According to mBEEF, Ta2TiCo9 in P-3m1 (biaxially strained by +1.5% in the (0001) plane) has an electronic DOS in a window of about ±0.4 eV centered on the Fermi energy of 0.749 states/eV per atom. According to HISS, TaVSi2Sb2 in P4mm has an electronic DOS in a window of about ±0.4 eV centered on the Fermi energy of 0.134 states/eV per atom. At the GGA-PBEsol level, BaMgCdSb2 in F222 shows an electronic DOS in a window of about ±0.4 eV centered on the Fermi energy of 0.101 states/eV per atom, a maximum phonon frequency at Γ (simulation cell) of 233.3 cm^-1 and an alloy formation enthalpy from the I4/mmm parent compounds BaMg2Sb2 and BaCd2Sb2 of -14.37 meV/atom. According to HSE, Ba2MgZnGe2 in P-4m2 has an electronic DOS in a window of about ±0.4 eV centered on the Fermi energy of 0.094 states/eV per atom and an alloy formation enthalpy from the P4/nmm parent compounds BaMgGe and BaZnGe of 5.306 meV/atom. At the OFR2 level, BaCaCu4Si4N2 in Cmmm shows an electronic DOS in a window of about ±0.4 eV centered on the Fermi energy of 0.297 states/eV per atom. At the WC level, Sc3GaN in Pm-3m shows an electronic DOS in a window of about ±0.4 eV centered on the Fermi energy of 0.438 states/eV per atom. According to PBEsol+SOC, Co5Ge in P2/m has an electronic DOS in a window of about ±0.4 eV centered on the Fermi energy of 1.307 states/eV per atom, a highest spin moment of any atom of 1.422 μ_B and a largest single-atom μ_orb (magnitude) of 0.063 μ_B. According to r2SCAN+rVV10, Sc4AsSb2Bi in P2/m has an electronic DOS in a window of about ±0.4 eV centered on the Fermi energy of 0.171 states/eV per atom. At the HSE level, YZrAs in I4/mmm shows an electronic DOS in a window of about ±0.4 eV centered on the Fermi energy of 0.706 states/eV per atom. According to rVV10, Ru4CoNi5 in P2/m has an electronic DOS in a window of about ±0.4 eV centered on the Fermi energy of 1.395 states/eV per atom, a DOS spin polarization near EF of -28.23 % and a highest spin moment of any atom of 1.728 μ_B. According to r2SCAN+SOC, CaHf2Ir2 in Fmmm has an electronic DOS in a window of about ±0.4 eV centered on the Fermi energy of 0.563 states/eV per atom. At the LDA level, In4SbN3 in P-43m shows an electronic DOS in a window of about ±0.4 eV centered on the Fermi energy of 0.365 states/eV per atom and an alloy formation enthalpy from the F-43m parent compounds InSb and InN of 317.6 meV/atom. According to HSEsol, ZnInAl3 in Cm has an electronic DOS in a window of about ±0.4 eV centered on the Fermi energy of 0.344 states/eV per atom. According to SOGGA, LaScMo10 in I4/mmm has an electronic DOS in a window of about ±0.4 eV centered on the Fermi energy of 0.721 states/eV per atom and an alloy formation enthalpy from the P4/mmm parent compounds ScMo5 and LaMo5 of 1.878 meV/atom. According to LDA, MgZn7Si4 in P-43m (remark: doubtful) has an electronic DOS in a window of about ±0.4 eV centered on the Fermi energy of 0.228 states/eV per atom. At the LDA level, W4SSe7 in P3m1 shows an electronic DOS in a window of about ±0.4 eV centered on the Fermi energy of 0.477 states/eV per atom.